{"compound": "LaMnCoGe", "space_group": "R3m, No. 160", "method": "DFT-PBEsol", "remark": "doubtful: it includes the strain energy of another functional's geometry", "energy of mixing from LaCo2Ge and LaMn2Ge in the R-3m structure [meV/atom]": -14.67}